DFT results

With r2SCAN, we obtain for Hf₄VC₅ (space group I4/mmm) a density of states N(E) averaged over approximately EF ± 0.2 eV of 0.273 states/eV per atom.